Calculated properties

In_Ge–P_Ge in germanium-I (at the measured lattice, charge 0, atom: Ge with 1 P at 2.39 Å and 3 Ge at 2.45 to 2.47 Å, 2.4 Å from the defect) was studied in r2SCAN, where its Bader charge of Ge (ground state) equals 0.17 e and its change in the Bader charge of Ge (from the perfect crystal) equals 0.17 e.
One excess Ge atom in tungsten carbide (P-6m2, hexagonal) (having replaced one C by kick-out, that C pushed off its site) was studied in r2SCAN, where its Bader charge of Ge equals -0.17 e, its magnetic moment of Ge equals 0 μB, its relaxation volume equals 15.4 Å³, its shortest Ge-C distance equals 1.99 Å and its shortest Ge-W distance equals 2.28 Å.